Simulation summary

r2SCAN gives YNa2KCl6 [No. 146] an isotropic shear modulus μ (Hill approximation) of 7.95 GPa, a VRH-averaged elastic modulus E of 21.06 GPa, a C11 of 30.66 GPa, a C12 of 16.68 GPa and a C13 of 14.23 GPa.